PBE+D3(BJ) gives a 2D form of InGaO2 (180°-twisted bilayer, O-on-In stacking) an average nearest-neighbour interatomic distance of 2.046 Å. GGA-PBEsol gives HfPdCdZn (Pmmm) (remark: doubtful: the average over energy may be far from the value at the Fermi level itself, and can even change the other way) a density of electronic states g(E) within roughly 0.4 eV on either side of the Fermi level of 0.585 states/eV per atom. GGA-PBEsol gives TaInSeS (Pmc2_1) (superlattice with 2/2 periodicity) a density of electronic states g(E) within roughly 0.4 eV on either side of the Fermi level of 0.362 states/eV per atom. GGA-PBEsol predicts that 2H-copper aluminum dioxide (P6_3/mmc) has an electron effective mass of 0.69 m_0.